DFT results

Within LDA, Co<sub>4</sub>Ni<sub>3</sub>Cu in Pmmm is found to have a lattice parameter a of 3.399 angstrom, a b of 3.512 angstrom, a lattice constant c of 6.804 angstrom, a crystal density of 9.716 g/cm^3, an avg. NN distance r<sub>NN</sub> of 2.397 angstrom and a shortest Co–neighbor distance in the first coordination shell of 2.394 angstrom.